Computed values

| crystal | symmetry | case | functional | remark | result |
|---|---|---|---|---|---|
| WSi₂ | I4/mmm | zirconium diffusion via vacancies, substituting for W, as a complex with a vacant W site | r2SCAN meta-GGA | not checked against measurements; an upper bound; activation energies built on it missed their lab check | migration barrier (within the (001) plane) 7.03 eV; upper bound on the migration barrier (in all three dimensions) 9.65 eV; top of the highest hop in which the guest moves (above the lowest guest-vacancy pair) 4.70 eV |
| Ta | Im-3m | Ir migration by the interstitial mechanism | optB86b-vdW on r²SCAN geometries | not checked against measurements; activation energies built on it missed their lab check | migration barrier (in all three dimensions) 0.10 eV |
| TaN | P6̄2m | cobalt diffusion via vacancies, substituting for Ta, as a complex with a vacant Ta site | r2SCAN meta-GGA | not checked against measurements; a lower path may be missing; activation energies built on it missed their lab check | migration barrier (along [001]) 3.51 eV; top of the highest hop in which the guest moves (above the lowest guest-vacancy pair) 1.01 eV |
| RuTi | Pm3̄m | calcium diffusion via vacancies, substituting for Ti, as a complex with a vacant Ti site | optB86b-vdW on r²SCAN geometries | not checked against measurements; an upper bound; activation energies built on it missed their lab check | migration barrier (in all three dimensions) 2.51 eV; top of the highest hop in which the guest moves (above the lowest guest-vacancy pair) 1.43 eV |
| TiC | Fm3̄m | rhodium diffusion via vacancies, substituting for C, as a complex with a vacant C site | optB86b-vdW on r²SCAN geometries | not checked against measurements; activation energies built on it missed their lab check | migration barrier (in all three dimensions) 2.57 eV; top of the highest hop in which the guest moves (above the lowest guest-vacancy pair) 2.57 eV |
| diffusion of the pair of substitutional Mn and a vacancy on Si sites in bulk tetragonal MoSi2 | - | - | DFT (PBEsol) | the same calculation in r2SCAN missed its lab check | migration barrier 0.70 eV |
| AuAl₂ | Fm3̄m | nickel diffusion via vacancies, substituting for Al, as a complex with a vacant Al site | RPBE on r²SCAN geometries | not checked against measurements; an upper bound; activation energies built on it missed their lab check | migration barrier (in all three dimensions) 0.87 eV; top of the highest hop in which the guest moves (above the lowest guest-vacancy pair) 0.86 eV |
| Re | P63/mmc | Sc migration by the vacancy mechanism, on Re's site, paired with a vacancy of Re | r2SCAN meta-GGA | not checked against measurements | migration barrier (within the (001) plane) 1.65 eV; upper bound on the migration barrier (in all three dimensions) 1.74 eV; top of the highest hop in which the guest moves (above the lowest guest-vacancy pair) 0.10 eV; solute-vacancy binding energy (positive if they attract) 0.54 eV |
| Si₂N₂O | Cmc2₁ | chromium interstitial migration, path: the lowest for long-range travel along one line, charge +1 | DFT (PBEsol) | not checked against measurements | migration barrier 0.33 eV; migration volume (positive if pressure raises the barrier) 7.1 Å³ |
| diffusion of the interstitial C along the Σ9 (221)[1-10] symmetric tilt grain boundary in CsCl-type RuAl | - | - | r2SCAN meta-GGA | not checked against measurements | migration barrier (along [1-10]) 1.34 eV; migration barrier (along [11-4]) 2.12 eV; migration barrier in the easiest direction minus the bulk's -0.38 eV; migration barrier in the easiest direction minus the bulk's, plus the segregation energy -1.35 eV |
| TiB₂ | P6/mmm | gallium diffusion via vacancies, substituting for Ti, as a complex with a vacant Ti site | RPBE on r²SCAN geometries | not checked against measurements; an upper bound; activation energies built on it missed their lab check | migration barrier (within the (001) plane) 4.95 eV; upper bound on the migration barrier (in all three dimensions) 8.40 eV; top of the highest hop in which the guest moves (above the lowest guest-vacancy pair) 0.31 eV |
| ZrN | Fm3̄m | antimony diffusion via vacancies, substituting for Zr, as a complex with a vacant Zr site | RPBE on r²SCAN geometries | not checked against measurements; activation energies built on it missed their lab check | migration barrier (in all three dimensions) 3.68 eV; top of the highest hop in which the guest moves (above the lowest guest-vacancy pair) 1.44 eV |